* CrNd₂N₂S in Pmmn: HSE06 formation energy per atom -1.43 eV per atom
* TaRu₃Mg₂O₁₂ in I4₁md: r²SCAN largest atomic magnetic moment 1.41 μB, Js 0.18 T
* NbSeSCl2 in Cm: r2SCAN+rVV10 exfoliation energy 15.2 meV/Å^2
* Co₃Nb₃N in Fd3̄m: PBEsol magnetization M 0.14 μ_B/atom
* Fe₂CaSrO₆ in Pmn2₁: r²SCAN largest atomic magnetic moment 3.45 μB, Js 0.00 T, Fermi-level spin polarization magnitude 0.0 %, lowest energy among non-FM spin configurations, referenced to FM 0.0 meV per magnetic atom
* Ac₂AgRbSe₄ in R3̄m: r2SCAN+rVV10 formation energy per atom -1.76 eV per atom
* CdLu₂O₄ in Fd3̄m: PBE computed VBM–CBM gap 1.98 eV
* Cu₂YLaTe₄ in C2/m: HSEsol formation energy per atom -1.15 eV per atom